Calculated properties

r²SCAN + T-matrix and Boltzmann transport run on wurtzite AlN (space group P63mc), Li on Al's site, neutral, 2 unpaired electrons, 1e20 defects/cm³, averaged over directions (remark: this method missed its lab check; leaves out scattering by the defect's spin or reorientation; the change in the bonds probably reaches beyond the atoms calculated; rough, as its electronic state depends on the k-points) finished: κ_lat at 300 K with boundary scattering (L = 20 nm) = 26.1 W/(m K), κ_lat at 300 K with boundary scattering (L = 100 nm) = 50.3 W/(m K), κ_lat at 300 K with boundary scattering (L = 1000 nm) = 84.2 W/(m K)
PBEsol (partly with r²SCAN force constants) + T-matrix and Boltzmann transport run on Ge, substitutional Ca dopant, q = -2, Ca displaced from the lattice site on relaxation, similar to a vacancy–interstitial complex, without phonon–carrier scattering (remark: the same calculation in r2SCAN missed its lab check on dopants that give free carriers; from a small supercell, whose images affect the defect strongly; the host's gap nearly or wholly closes in this functional; rough, as an atom is too loosely held to be harmonic; sensitive to a small gap between the defect's levels) finished: κ_L at 300 K with 1 × 10¹⁷ defects/cm³ = 49.7 W/(m K), phonon thermal conductivity at 300 K and a defect density of 1 × 10¹⁸ cm⁻³ = 47.7 W/(m K), phononic thermal conductivity at 300 K with 1 × 10¹⁹ defects per cubic centimetre = 37.7 W/(m K), lattice thermal conductivity (LTC) with 1 × 10^20 defects/cm^3 at T = 300 K = 18.8 W/(m K)
PBEsol (partly with r²SCAN force constants) + T-matrix and Boltzmann transport run on B3 AlP, Al-site As, N_defect = 1e20 cm^-3, charge state +2, free-carrier scattering omitted (remark: the same calculation in r2SCAN missed its lab check on dopants that give free carriers; the defect's scattering is probably a little low) finished: κ_lat at 300 K with boundary scattering (L = 20 nm) = 9.65 W/(m K), κ_lat at 300 K with boundary scattering (L = 100 nm) = 19.5 W/(m K), κ_lat at 300 K with boundary scattering (L = 1000 nm) = 34.0 W/(m K)
PBEsol (partly with r²SCAN force constants) + T-matrix and Boltzmann transport run on c-BN, N-site S, N_defect = 1e20 cm^-3, charge state +1, free-carrier scattering omitted (remark: the same calculation in r2SCAN missed its lab check on dopants that give free carriers; the defect's scattering is probably a little low) finished: κ_lat at 300 K with boundary scattering (L = 20 nm) = 59.8 W/(m K), κ_lat at 300 K with boundary scattering (L = 100 nm) = 157 W/(m K), κ_lat at 300 K with boundary scattering (L = 1000 nm) = 328 W/(m K)
PBEsol (partly with r²SCAN force constants) + T-matrix and Boltzmann transport run on bixbyite In2O3 (space group Ia-3), Se on O's site, neutral, 1e20 defects/cm³ (remark: the same calculation in r2SCAN missed its lab check) finished: κ_lat at 300 K with boundary scattering (L = 20 nm) = 3.12 W/(m K), κ_lat at 300 K with boundary scattering (L = 100 nm) = 4.82 W/(m K), κ_lat at 300 K with boundary scattering (L = 1000 nm) = 7.89 W/(m K)
HSE06 (partly with r²SCAN force constants) + T-matrix and Boltzmann transport run on 4H-SiC, C-site Zn, 4H structure, defect on C_h with net charge +1 and 3 unpaired electrons, carrier scattering not included, 1e20 defects per cm³, mean over crystal directions (remark: the same calculation in r2SCAN missed its lab check on dopants that give free carriers; the defect's scattering is probably a little low; leaves out scattering by the defect's spin or reorientation; from a small supercell, whose images affect the defect strongly) finished: κ_lat at 300 K with boundary scattering (L = 20 nm) = 24.7 W/(m K), κ_lat at 300 K with boundary scattering (L = 100 nm) = 51.5 W/(m K), κ_lat at 300 K with boundary scattering (L = 1000 nm) = 85.8 W/(m K)
r²SCAN + T-matrix and Boltzmann transport run on ZnInGaO4 (space group R3m), V on In's site, ordered model, charge +2, no free-carrier scattering, 1e20 defects/cm³, averaged over directions (remark: this method missed its lab check on dopants that give free carriers; the defect's scattering is probably a little low; the change in the bonds probably reaches beyond the atoms calculated; the real, disordered material conducts heat much less well) finished: κ_lat at 300 K with boundary scattering (L = 20 nm) = 4.67 W/(m K), κ_lat at 300 K with boundary scattering (L = 100 nm) = 7.62 W/(m K), κ_lat at 300 K with boundary scattering (L = 1000 nm) = 12.7 W/(m K)
PBEsol (partly with r²SCAN force constants) + T-matrix and Boltzmann transport run on GaN, Ga-site Cu, orientation-averaged, 1E20 defects/cm3, defect charge -1 e, 1 unpaired e⁻, free-carrier scattering not included (remark: the same calculation in r2SCAN missed its lab check on dopants that give free carriers; the defect's scattering is probably a little low; leaves out scattering by the defect's spin or reorientation; sensitive to a small gap between the defect's levels) finished: κ_lat at 300 K with boundary scattering (L = 20 nm) = 15.6 W/(m K), κ_lat at 300 K with boundary scattering (L = 100 nm) = 31.7 W/(m K), κ_lat at 300 K with boundary scattering (L = 1000 nm) = 47.0 W/(m K)